DFT results

gaseous ZnCl2(OMe2)⁻, doublet, in loosely held pieces, anion of: dichloro(dimethyl ether)zinc / ωB97X-D3(BJ) / Hirshfeld charge q(Zn): 0.05 e / Hirshfeld (stockholder) charge of each Cl atom: -0.46 e / Hirshfeld spin population on the Zn atom: 0.80 / spin population (Hirshfeld) of each chlorine atom: 0.10
gaseous ZnEt(NEt2)⁻, doublet, anion of: (diethylamido)(ethyl)zinc / ωB97X-D3(BJ) (remark: the ion is at best metastable) / Hirshfeld charge q(Zn): 0.07 e / q<sub>Hirshfeld</sub>(Et): -0.47 e / sum of Hirshfeld atomic charges over the diethylamido ligand: -0.60 e / Hirshfeld spin population on the Zn atom: 0.66 / ethyl ligand spin population from Hirshfeld analysis: 0.18 / Hirshfeld spin population on the NEt2 ligand: 0.17